First-principles data

[LAK + Landauer transport] Σ53 (6-41)[11-2] symmetric tilt grain boundary in CsCl-type RuAl (remark: the same calculation in r2SCAN missed its lab check on pure metals' clean boundaries): specific resistance (resistance × area) = 1.28 fΩ m², mean electron reflectivity = 63.5 %, G/A (Landauer) = 0.4949 ×10¹⁵ S/m²
[PBEsol + Landauer transport] the Sc-rich antiphase boundary on (1 0 1) with displacement vector 1/2[1 -1 0] in L12 Al3Sc (remark: the same calculation in r2SCAN missed its lab check on pure metals' clean boundaries): specific resistance (resistance × area) = 1.34 fΩ m², mean electron reflectivity = 43.4 %, G/A (Landauer) = 0.3249 ×10¹⁵ S/m²